DFT results

1. vacant O site with NH introduced, near the interface of amorphous HfO2 on amorphous In2O3, 5.4 Å into the a-HfO2 from interface 1: TASK (remark: one site in one model; a metastable level in HSE06; the passivant doesn't stay bonded at the defect; the defect moves or rebonds away from this site; a nearby site is lower; a lower state of another sort isn't counted; includes a wider rearrangement of the stack; the same calculation in HSE06 missed its lab check) E(+2/+1) − EV, with EV of amorphous In2O3 0.64 eV